atomic H adsorbed on α-cristobalite SiO2(101) with 2.4 OSiMe3 and 2.4 OH per nm², coverage 0.61 per nm² by ωB97M-V//r2SCAN+rVV10 (remark: not checked against measurements; one of several forms of this termination; at best metastable, as a reacted form is lower in r2SCAN+rVV10) → adsorption energy, defined as E(adsorbate/surface) − E(surface) − E(free adsorbate) 0.03 eV, adsorption energy referenced to half a gas-phase H₂ molecule 2.39 eV
SiCl₄ adsorbed on the hydroxylated bixbyite Y₂O₃ (111) surface (3.1 bridging OH nm⁻²), intact molecule, surface coverage 0.52 nm^-2 by rev-vdW-DF2//r2SCAN+rVV10 (remark: not checked against measurements; at best metastable, as a reacted form is lower in r2SCAN+rVV10) → adsorption energy, defined as E(adsorbate/surface) − E(surface) − E(free adsorbate) -1.80 eV
H₂S(ads) on a-InGaZnO₄, OH site density 6.9 /nm², intact molecule, surface coverage 0.86 nm^-2 by RPA+rSE@PBEsol//r2SCAN+rVV10 (remark: not checked against measurements; one small patch, and a learned potential made the glass; the surface is metastable, as it has a lower form; at best metastable, as a reacted form is lower in r2SCAN+rVV10) → adsorption energy, defined as E(adsorbate/surface) − E(surface) − E(free adsorbate) -0.55 eV
H₂(ads) on Ir(111) with an initial EtCp coverage of 2.5 per nm², 1.61 nm² surface supercell by RPBE//rev-vdW-DF2 (remark: the same calculation in rev-vdW-DF2 missed its lab check on clean surfaces; it may split as it lands) → energy of adsorption (negative = exothermic) 0.09 eV
MoCl₅ on Mo(110) with 10.7 preadsorbed NH per nm², 1.12 nm² surface supercell by optB88-vdW//rev-vdW-DF2 (remark: the same calculation in rev-vdW-DF2 missed its lab check on clean surfaces; the layer rearranges into a higher form than its reference, and a lower one may exist; an adsorbed state may be short-lived) → energy of adsorption (negative = exothermic) -3.01 eV
SiH2I2 adsorbed on bare Cu(111), coverage 1.14 per nm², intact by rev-vdW-DF2 (remark: the same calculation in r2SCAN+rVV10 missed its lab check; partly dissociated, with a bond stretched by over 18%; at best metastable, as a reacted form is lower in r2SCAN+rVV10) → adsorption energy, defined as E(adsorbate/surface) − E(surface) − E(free adsorbate) -2.11 eV
MoF₆ on Si-terminated tetragonal MoSi₂(112) with 19.4 preadsorbed Mo atoms per nm², 1.24 nm² surface supercell by optB88-vdW//rev-vdW-DF2 (remark: the same calculation in rev-vdW-DF2 missed its lab check on clean surfaces; the surface itself rearranges; the layer rearranges into a lower form than its reference; an adsorbed state may be short-lived) → energy of adsorption (negative = exothermic) -5.46 eV
MeSH adsorbed on β-Si3N4(0001) with 6.0 NH2 and 6.0 NH per nm², intact molecule, surface coverage 0.67 nm^-2 by rev-vdW-DF2//r2SCAN+rVV10 (remark: not checked against measurements) → adsorption energy, defined as E(adsorbate/surface) − E(surface) − E(free adsorbate) -0.32 eV
Sn(NMe2)4 adsorbed on fluorinated monoclinic HfO2(-111), with 18.3 F per nm², coverage 0.76 per nm², intact by rev-vdW-DF2//r2SCAN+rVV10 (remark: not checked against measurements; the surface is metastable, as it has a lower form; a bond of the surface opens) → adsorption energy, defined as E(adsorbate/surface) − E(surface) − E(free adsorbate) -2.38 eV
Al(CH₃)F₂/Rh(111) adsorption system by RPBE//rev-vdW-DF2 (remark: the same calculation in rev-vdW-DF2 missed its lab check; some starts fell apart, so it may be short-lived) → energy of adsorption (negative = exothermic) -0.37 eV, energy of formation from Al(s), CH₄(g), HF(g) and H₂(g) -2.25 eV
N₂H₄ on hydroxylated wz-ZnO(10-10) (3.0 terminal OH, 3.0 bridging OH, 3.0 H₂O per nm²), intact molecule, surface coverage 0.75 nm^-2 by RPBE-D3//r2SCAN+rVV10 (remark: not checked against measurements) → adsorption energy, defined as E(adsorbate/surface) − E(surface) − E(free adsorbate) -0.71 eV
TMIn on the bare MgO(100) surface, intact molecule, surface coverage 0.71 nm^-2 by HSE06-D3//r2SCAN+rVV10 (remark: not checked against measurements) → adsorption energy, defined as E(adsorbate/surface) − E(surface) − E(free adsorbate) -1.57 eV
TiF₄ on hydroxylated monoclinic ZrO₂(-111) with 4.5 bridging OH per nm², intact molecule, surface coverage 0.75 nm^-2 by HSE06-D3//r2SCAN+rVV10 (remark: not checked against measurements; a bond of the surface opens) → adsorption energy, defined as E(adsorbate/surface) − E(surface) − E(free adsorbate) -3.23 eV
SiPh(OMe)3 adsorbed on bare W(110), intact molecule, surface coverage 0.67 nm^-2 by rev-vdW-DF2 (remark: the same calculation in r2SCAN+rVV10 missed its lab check) → adsorption energy, defined as E(adsorbate/surface) − E(surface) − E(free adsorbate) -4.12 eV
AlMe2Cl adsorbed on bare θ-TaN(0001), ending in Ta, intact molecule, surface coverage 1.12 nm^-2 by vdW-DF2 (remark: the same calculation in r2SCAN+rVV10 missed its lab check; counts from the monomer, though the vapour can be largely dimers; the surface is metastable, as it has a lower form; at best metastable, as a reacted form is lower in r2SCAN+rVV10) → adsorption energy, defined as E(adsorbate/surface) − E(surface) − E(free adsorbate) -1.50 eV
atomic H adsorbed on bare 4H-SiC(11-20), coverage of 0.93 nm⁻² by HSE06-D3//r2SCAN+rVV10 (remark: the same calculation in r2SCAN+rVV10 missed its lab check) → adsorption energy, defined as E(adsorbate/surface) − E(surface) − E(free adsorbate) -3.09 eV, adsorption energy referenced to half a gas-phase H₂ molecule -0.82 eV